Computed values

aluminum-doped Si<sub>3</sub>Ge (P-4m2) containing 7.5×10²⁰ cm⁻³ of substitutional Al_Si (2.08% of that sublattice) (ordered alloy, periodic array of neutral dopants, site beside 2 Si and 2 Ge, at the undoped r2SCAN lattice, site symmetry mm2, no spin-orbit coupling) was studied in HSE06 on r²SCAN geometries (remark: not checked against measurements; another form is close in energy, and other methods may prefer it), where its doping-induced valence band edge shift (aligned at the host cores) equals 0.144 eV, its spectral weight retained by the valence band edge equals 96 %, its VBM weight on Al equals 2.1 %, its doping-induced conduction band edge shift (aligned at the host cores) equals 0.053 eV, its CBM spectral weight equals 99 % and its aluminum character of the conduction band edge equals 0.9 %. InGaZnO<sub>4</sub>:S (R3m, 6.25% substitution on the O site, [S] = 3.1×10²¹ cm⁻³) (crystal with Ga and Zn in separate layers, periodic array of neutral dopants, site beside 1 Ga and 3 Zn, at the undoped r2SCAN lattice, site symmetry 3m, no spin-orbit coupling) was studied in r2SCAN (remark: not checked against measurements; another form is close in energy, and other methods may prefer it), where its doping-induced valence band edge shift (aligned at the host cores) equals 0.396 eV, its spectral weight retained by the valence band edge equals 62 %, its VBM weight on S equals 28 %, its doping-induced conduction band edge shift (aligned at the host cores) equals 0.177 eV, its CBM spectral weight equals 94 % and its sulfur character of the conduction band edge equals 2.5 %. 1.85 at.% Ga-substituted Si (Fd-3m, impurity density 9.2×10²⁰ cm⁻³) (periodic array of neutral dopants, at the undoped r2SCAN lattice, no spin-orbit coupling) was studied in HSE06 on r²SCAN geometries (remark: not checked against measurements), where its doping-induced valence band edge shift (aligned at the host cores) equals 0.212 eV, its spectral weight retained by the valence band edge equals 89 %, its VBM weight on Ga equals 8.2 %, its doping-induced conduction band edge shift (aligned at the host cores) equals 0.066 eV, its CBM spectral weight equals 99 % and its gallium character of the conduction band edge equals 1.6 %. Within r2SCAN, InGaZnO<sub>4</sub>:Y (R3m, 25% substitution on the Ga site, [Y] = 3.1×10²¹ cm⁻³) (crystal with Ga and Zn in separate layers, periodic array of neutral dopants, at the undoped r2SCAN lattice, no spin-orbit coupling) (remark: not checked against measurements) is found to have a doping-induced valence band edge shift (aligned at the host cores) of 0.017 eV, a spectral weight retained by the valence band edge of 94 %, a VBM weight on Y of 0.7 %, a doping-induced conduction band edge shift (aligned at the host cores) of 0.198 eV, a CBM spectral weight of 88 % and an yttrium character of the conduction band edge of 2.8 %. Within TASK on r²SCAN geometries, β-phase Ga<sub>2</sub>O<sub>3</sub> (C2/m) at a doping level of 1.6×10²¹ cm⁻³ (Ge substituting for 4.17% of the Ga atoms) (periodic array of neutral dopants, site beside 4 O, at the undoped r2SCAN lattice, site symmetry m, no spin-orbit coupling) (remark: not checked against measurements; another form is close in energy, and other methods may prefer it) is found to have a doping-induced valence band edge shift (aligned at the host cores) of -0.053 eV, a spectral weight retained by the valence band edge of 97 %, a VBM weight on Ge of 0.1 %, a doping-induced conduction band edge shift (aligned at the host cores) of -0.220 eV, a CBM spectral weight of 97 % and a germanium character of the conduction band edge of 4.9 %. Within TASK on r²SCAN geometries, Bi-doped SiGe (F-43m, 8.7×10²⁰ cm⁻³, 3.7% of Ge sites substituted) (ordered alloy, periodic array of neutral dopants, at the undoped r2SCAN lattice, no spin-orbit coupling) (remark: not checked against measurements) is found to have a doping-induced valence band edge shift (aligned at the host cores) of -0.028 eV, a spectral weight retained by the valence band edge of 99 %, a VBM weight on Bi of 3.4 %, a doping-induced conduction band edge shift (aligned at the host cores) of -0.122 eV, a CBM spectral weight of 91 % and a bismuth character of the conduction band edge of 6.3 %. Nb-substituted In<sub>2</sub>O<sub>3</sub> (Ia-3, 6.25% of the In sublattice, dopant concentration 1.9×10²¹ cm⁻³) (periodic array of neutral dopants, site beside 6 O, at the undoped r2SCAN lattice, site symmetry 2, no spin-orbit coupling) was studied in LAK on r²SCAN geometries (remark: not checked against measurements; another form is close in energy, and other methods may prefer it), where its doping-induced valence band edge shift (aligned at the host cores) equals -0.117 eV, its spectral weight retained by the valence band edge equals 86 %, its VBM weight on Nb equals 0.2 %, its energy of the minority-spin valence band edge relative to the majority-spin edge equals 0.018 eV, its doping-induced conduction band edge shift (aligned at the host cores) equals 0.107 eV and its CBM spectral weight equals 95 %. Within TASK on r²SCAN+rVV10 geometries, 2H-MoSe<sub>2</sub>:As (P63/mmc, 6.25% Se-site substitution, [As] = 2.0×10²¹ cm⁻³) (bulk layered crystal, periodic array of neutral dopants, at the undoped r2SCAN+rVV10 lattice, no spin-orbit coupling) (remark: not checked against measurements) is found to have a doping-induced valence band edge shift (aligned at the host cores) of 0.292 eV, a spectral weight retained by the valence band edge of 80 %, a VBM weight on As of 11 %, a doping-induced conduction band edge shift (aligned at the host cores) of 0.054 eV, a CBM spectral weight of 93 % and an arsenic character of the conduction band edge of 0.5 %. Within TASK on r²SCAN geometries, 1.56 at.% Te-substituted Ge (Fd-3m, impurity density 6.8×10²⁰ cm⁻³) (periodic array of neutral dopants, at the undoped r2SCAN lattice, no spin-orbit coupling, conduction band edge taken at L) (remark: not checked against measurements) is found to have a doping-induced valence band edge shift (aligned at the host cores) of -0.109 eV, a spectral weight retained by the valence band edge of 98 %, a VBM weight on Te of 2.4 %, a doping-induced conduction band edge shift (aligned at the host cores) of -0.134 eV, a CBM spectral weight of 93 % and a tellurium character of the conduction band edge of 2.7 %. Te-doped GaAs (F-43m, 6.9×10²⁰ cm⁻³, 3.12% of As sites substituted) (periodic array of neutral dopants, at the undoped r2SCAN lattice, no spin-orbit coupling) was studied in r2SCAN (remark: not checked against measurements), where its doping-induced valence band edge shift (aligned at the host cores) equals -0.054 eV, its spectral weight retained by the valence band edge equals 99 %, its VBM weight on Te equals 2.9 %, its doping-induced conduction band edge shift (aligned at the host cores) equals -0.026 eV, its CBM spectral weight equals 98 % and its tellurium character of the conduction band edge equals 0.7 %. Within LAK on r²SCAN geometries, GaN:Se (P6₃mc) with [Se] = 6.1×10²⁰ cm⁻³ (1.39% of N sites) (periodic array of neutral dopants, at the undoped r2SCAN lattice, no spin-orbit coupling) (remark: not checked against measurements) is found to have a doping-induced valence band edge shift (aligned at the host cores) of -0.010 eV, a spectral weight retained by the valence band edge of 99 %, a VBM weight on Se of 0.8 %, a doping-induced conduction band edge shift (aligned at the host cores) of -0.014 eV, a CBM spectral weight of 98 % and a selenium character of the conduction band edge of 0.4 %. Ge-doped InAs (F-43m, 5.6×10²⁰ cm⁻³, 3.12% of In sites substituted) (periodic array of neutral dopants, at the undoped r2SCAN+rVV10 lattice, no spin-orbit coupling) was studied in r2SCAN (remark: not checked against measurements), where its doping-induced valence band edge shift (aligned at the host cores) equals -0.036 eV, its spectral weight retained by the valence band edge equals 99 %, its VBM weight on Ge equals 0.3 %, its doping-induced conduction band edge shift (aligned at the host cores) equals -0.167 eV, its CBM spectral weight equals 90 % and its germanium character of the conduction band edge equals 3.9 %. Se-doped InP (F-43m, 7.3×10²⁰ cm⁻³, 3.7% of P sites substituted) (periodic array of neutral dopants, at the undoped r2SCAN+rVV10 lattice, no spin-orbit coupling) was studied in LAK on r²SCAN geometries (remark: not checked against measurements), where its doping-induced valence band edge shift (aligned at the host cores) equals -0.062 eV, its spectral weight retained by the valence band edge equals 98 %, its VBM weight on Se equals 1.5 %, its doping-induced conduction band edge shift (aligned at the host cores) equals -0.106 eV, its CBM spectral weight equals 96 % and its selenium character of the conduction band edge equals 2.6 %. Cd-substituted InP (F-43m, In-site dopant fraction 6.25%, dopant concentration 1.2×10²¹ cm⁻³) (periodic array of neutral dopants, at the undoped r2SCAN+rVV10 lattice, no spin-orbit coupling) was studied in r2SCAN (remark: not checked against measurements), where its doping-induced valence band edge shift (aligned at the host cores) equals 0.126 eV, its spectral weight retained by the valence band edge equals 97 %, its VBM weight on Cd equals 3.5 %, its doping-induced conduction band edge shift (aligned at the host cores) equals 0.114 eV, its CBM spectral weight equals 98 % and its cadmium character of the conduction band edge equals 1.7 %. GaN (P63mc) with Si on 1.39% of the N sites (6.1×10²⁰ cm⁻³) (periodic array of neutral dopants, at the undoped r2SCAN lattice, no spin-orbit coupling) was studied in TASK on r²SCAN geometries (remark: not checked against measurements), where its doping-induced valence band edge shift (aligned at the host cores) equals -0.065 eV, its spectral weight retained by the valence band edge equals 74 %, its VBM weight on Si equals 0.6 %, its energy of the minority-spin valence band edge relative to the majority-spin edge equals 0.013 eV, its doping-induced conduction band edge shift (aligned at the host cores) equals 0.064 eV and its CBM spectral weight equals 96 %. 4H-SiC (P63mc) with As on 6.25% of the Si sites (3.0×10²¹ cm⁻³) (periodic array of neutral dopants, site beside 4 C (quasi-cubic), at the undoped r2SCAN lattice, site symmetry 3m, no spin-orbit coupling) was studied in TASK on r²SCAN geometries (remark: not checked against measurements; another form is close in energy, and other methods may prefer it), where its doping-induced valence band edge shift (aligned at the host cores) equals -0.089 eV, its spectral weight retained by the valence band edge equals 97 %, its VBM weight on As equals 0.8 %, its doping-induced conduction band edge shift (aligned at the host cores) equals -0.191 eV, its CBM spectral weight equals 98 % and its arsenic character of the conduction band edge equals 9.7 %. Within HSE06 on r²SCAN geometries, Sb-substituted In<sub>2</sub>O<sub>3</sub> (Ia-3, 6.25% of the In sublattice, dopant concentration 1.9×10²¹ cm⁻³) (periodic array of neutral dopants, site beside 6 O, at the undoped r2SCAN lattice, no spin-orbit coupling) (remark: not checked against measurements) is found to have a doping-induced valence band edge shift (aligned at the host cores) of -0.068 eV, a spectral weight retained by the valence band edge of 95 % and a VBM weight on Sb of 0.3 %. Within r2SCAN, ZnO:Hf (P6₃mc) with [Hf] = 8.8×10²⁰ cm⁻³ (2.08% of Zn sites) (periodic array of neutral dopants, at the undoped r2SCAN lattice, no spin-orbit coupling) (remark: not checked against measurements) is found to have a doping-induced valence band edge shift (aligned at the host cores) of -0.012 eV, a spectral weight retained by the valence band edge of 87 %, a VBM weight on Hf of 0.1 %, a doping-induced conduction band edge shift (aligned at the host cores) of -0.049 eV, a CBM spectral weight of 99 % and a hafnium character of the conduction band edge of 1.1 %. SnO2 (P42/mnm) with Ge on 6.25% of the Sn sites (1.7×10²¹ cm⁻³) (periodic array of neutral dopants, at the undoped r2SCAN lattice, no spin-orbit coupling) was studied in TASK on r²SCAN geometries (remark: not checked against measurements), where its doping-induced valence band edge shift (aligned at the host cores) equals 0.088 eV, its spectral weight retained by the valence band edge equals 97 %, its VBM weight on Ge equals 0.0 %, its doping-induced conduction band edge shift (aligned at the host cores) equals -0.126 eV, its CBM spectral weight equals 99 % and its germanium character of the conduction band edge equals 4.6 %. Within r2SCAN, SiGe (F-43m) with Tl on 6.25% of the Si sites (1.5×10²¹ cm⁻³) (ordered alloy, periodic array of neutral dopants, at the undoped r2SCAN lattice, no spin-orbit coupling) (remark: not checked against measurements) is found to have a doping-induced valence band edge shift (aligned at the host cores) of 0.320 eV, a spectral weight retained by the valence band edge of 81 %, a VBM weight on Tl of 8.7 %, a doping-induced conduction band edge shift (aligned at the host cores) of 0.105 eV, a CBM spectral weight of 95 % and a thallium character of the conduction band edge of 2.9 %. Within r2SCAN, silicon-doped SnO<sub>2</sub> (space group P42/mnm) with 6.25% of the tin substituted (1.7×10²¹ dopant atoms/cm³) (periodic array of neutral dopants, at the undoped r2SCAN lattice, no spin-orbit coupling) (remark: not checked against measurements) is found to have a doping-induced valence band edge shift (aligned at the host cores) of 0.190 eV, a spectral weight retained by the valence band edge of 87 %, a VBM weight on Si of 0.0 %, a doping-induced conduction band edge shift (aligned at the host cores) of -0.066 eV, a CBM spectral weight of 99 % and a silicon character of the conduction band edge of 2.2 %. Al-substituted GaAs (F-43m, Ga-site dopant fraction 6.25%, dopant concentration 1.4×10²¹ cm⁻³) (periodic array of neutral dopants, at the undoped r2SCAN lattice, no spin-orbit coupling) was studied in HSE06 on r²SCAN geometries (remark: not checked against measurements), where its doping-induced valence band edge shift (aligned at the host cores) equals -0.030 eV, its spectral weight retained by the valence band edge equals 99 %, its VBM weight on Al equals 0.9 %, its doping-induced conduction band edge shift (aligned at the host cores) equals 0.062 eV, its CBM spectral weight equals 99 % and its aluminum character of the conduction band edge equals 1.5 %. Within LAK on r²SCAN geometries, InGaZnO<sub>4</sub> (space group R3m) with 4% Si substitution on the In sublattice (4.9×10²⁰ cm⁻³) (crystal with Ga and Zn in separate layers, periodic array of neutral dopants, at the undoped r2SCAN lattice, no spin-orbit coupling) (remark: not checked against measurements) is found to have a doping-induced valence band edge shift (aligned at the host cores) of 0.002 eV, a spectral weight retained by the valence band edge of 99 %, a VBM weight on Si of 0.0 %, a doping-induced conduction band edge shift (aligned at the host cores) of -0.046 eV, a CBM spectral weight of 99 % and a silicon character of the conduction band edge of 0.6 %. 2H-WS2 (P63/mmc) with Br on 1.56% of the S sites (5.7×10²⁰ cm⁻³) (bulk layered crystal, periodic array of neutral dopants, at the undoped r2SCAN+rVV10 lattice, no spin-orbit coupling) was studied in LAK on r²SCAN+rVV10 geometries (remark: not checked against measurements; its carriers are neither clearly free nor bound), where its doping-induced valence band edge shift (aligned at the host cores) equals -0.023 eV, its spectral weight retained by the valence band edge equals 99 %, its VBM weight on Br equals 0.2 % and its energy of the minority-spin valence band edge relative to the majority-spin edge equals 0.026 eV. heavily Ge-doped In<sub>2</sub>O<sub>3</sub> (Ia-3) with 3.12% substitution on the In sublattice (9.5×10²⁰ cm⁻³) (periodic array of neutral dopants, site beside 6 O, at the undoped r2SCAN lattice, site symmetry -3, no spin-orbit coupling) was studied in HSE06 on r²SCAN geometries (remark: not checked against measurements; another form is close in energy, and other methods may prefer it), where its doping-induced valence band edge shift (aligned at the host cores) equals -0.013 eV, its spectral weight retained by the valence band edge equals 93 %, its VBM weight on Ge equals 0.1 %, its doping-induced conduction band edge shift (aligned at the host cores) equals -0.201 eV, its CBM spectral weight equals 98 % and its germanium character of the conduction band edge equals 2.5 %. Within r2SCAN, InGaZnO4 (R3m) with Hf on 11.1% of the Ga sites (1.4×10²¹ cm⁻³) (crystal with Ga and Zn in separate layers, periodic array of neutral dopants, at the undoped r2SCAN lattice, no spin-orbit coupling) (remark: not checked against measurements) is found to have a doping-induced valence band edge shift (aligned at the host cores) of -0.058 eV, a spectral weight retained by the valence band edge of 96 %, a VBM weight on Hf of 0.3 %, a doping-induced conduction band edge shift (aligned at the host cores) of 0.036 eV, a CBM spectral weight of 98 % and a hafnium character of the conduction band edge of 1.2 %. GaN (P63mc) with Mg on 6.25% of the Ga sites (2.7×10²¹ cm⁻³) (periodic array of neutral dopants, at the undoped r2SCAN lattice, no spin-orbit coupling) was studied in r2SCAN (remark: not checked against measurements), where its doping-induced valence band edge shift (aligned at the host cores) equals 0.102 eV, its spectral weight retained by the valence band edge equals 82 %, its VBM weight on Mg equals 1.1 %, its energy of the minority-spin valence band edge relative to the majority-spin edge equals 0.116 eV, its doping-induced conduction band edge shift (aligned at the host cores) equals 0.181 eV and its CBM spectral weight equals 97 %. Within r2SCAN, GaAs (F-43m) with Mg on 6.25% of the Ga sites (1.4×10²¹ cm⁻³) (periodic array of neutral dopants, at the undoped r2SCAN lattice, no spin-orbit coupling) (remark: not checked against measurements) is found to have a doping-induced valence band edge shift (aligned at the host cores) of 0.083 eV, a spectral weight retained by the valence band edge of 97 %, a VBM weight on Mg of 0.7 %, a doping-induced conduction band edge shift (aligned at the host cores) of 0.177 eV, a CBM spectral weight of 91 % and a magnesium character of the conduction band edge of 0.4 %. 4H-SiC (P63mc) with Sn on 1.56% of the Si sites (7.6×10²⁰ cm⁻³) (periodic array of neutral dopants, site beside 4 C (hexagonal), at the undoped r2SCAN lattice, site symmetry 3m, no spin-orbit coupling) was studied in TASK on r²SCAN geometries (remark: not checked against measurements; another form is close in energy, and other methods may prefer it), where its doping-induced valence band edge shift (aligned at the host cores) equals 0.010 eV, its spectral weight retained by the valence band edge equals 96 %, its VBM weight on Sn equals 1.5 %, its doping-induced conduction band edge shift (aligned at the host cores) equals 0.007 eV, its CBM spectral weight equals 97 % and its tin character of the conduction band edge equals 1.6 %. Within LAK on r²SCAN geometries, InP (F-43m) with O on 1.56% of the P sites (3.1×10²⁰ cm⁻³) (periodic array of neutral dopants, at the undoped r2SCAN+rVV10 lattice, no spin-orbit coupling) (remark: not checked against measurements) is found to have a doping-induced valence band edge shift (aligned at the host cores) of -0.024 eV, a spectral weight retained by the valence band edge of 96 % and a VBM weight on O of 0.3 %. Te-doped InP (F-43m, 3.1×10²⁰ cm⁻³, 1.56% of P sites substituted) (periodic array of neutral dopants, at the undoped r2SCAN+rVV10 lattice, no spin-orbit coupling) was studied in TASK on r²SCAN geometries (remark: not checked against measurements), where its doping-induced valence band edge shift (aligned at the host cores) equals -0.021 eV, its spectral weight retained by the valence band edge equals 99 %, its VBM weight on Te equals 1.1 %, its doping-induced conduction band edge shift (aligned at the host cores) equals -0.025 eV, its CBM spectral weight equals 99 % and its tellurium character of the conduction band edge equals 0.4 %. Within LAK on r²SCAN geometries, InGaZnO<sub>4</sub> (space group R3m) with 4% Al substitution on the Ga sublattice (4.9×10²⁰ cm⁻³) (crystal with Ga and Zn in separate layers, periodic array of neutral dopants, at the undoped r2SCAN lattice, no spin-orbit coupling) (remark: not checked against measurements) is found to have a doping-induced valence band edge shift (aligned at the host cores) of -0.004 eV, a spectral weight retained by the valence band edge of 100 %, a VBM weight on Al of 0.0 %, a doping-induced conduction band edge shift (aligned at the host cores) of 0.016 eV, a CBM spectral weight of 100 % and an aluminum character of the conduction band edge of 0.4 %.